Calculated properties

HSE06 run on As on Ga's site near the interface of Al2O3 on As-terminated In0.5Ga0.5As(001), 2.3 Å into the In0.5Ga0.5As from interface 1, the upper As-terminated (001) face of In0.5Ga0.5As against Al2O3 (remark: one site in one model; one charge is only metastable; this method missed its lab check) finished: trap energy ET − EV for the 0/-1 transition, with respect to the In₀.₅Ga₀.₅As valence band = 1.27 eV, trap energy ET − EV for the 0/-2 transition, with respect to the In₀.₅Ga₀.₅As valence band = 1.03 eV, trap energy ET − EV for the -1/-2 transition, with respect to the In₀.₅Ga₀.₅As valence band = 0.79 eV